First-principles data

compound & space group & system & experiment & functional & remark & E$_{vac}$ − E$_{F}$ [eV] \\
\hline
Pd$_{2}$Al(010) & #62 & 4.1 Å thick layer & - & PBE & - & 4.7 \\
manganese (Mn) & #225 & (110)-oriented surface, 5.0 Å thick layer & Mn (I-43m): work function 4 eV (approximate value) & PBEsol & doubtful & 4.5 \\